*CHCO → *CHC + *O over Ru(0001) was studied in harmonic transition-state theory on optB88-vdW//rev-vdW-DF2 (remark: the same calculation in rev-vdW-DF2 missed its lab check on barriers), where its log10 k_fwd (s⁻¹) at 200 °C equals -0.5, its log10 k_fwd (s⁻¹) at 300 °C equals 1.8, its log10 k_fwd (s⁻¹) at 400 °C equals 3.4 and its log10 of the reverse reaction rate per site in s⁻¹ at unit coverages and 300 °C equals -5.3.